GGA-PBE gives trigonal YAlBN₃ in P3m1 an effective mass of electrons of 0.34 m0.

GGA-PBEsol predicts that Cs2NaLaCl6 in P4/mmm (at 6 GPa) has an effective mass of electrons of 1.10 m0.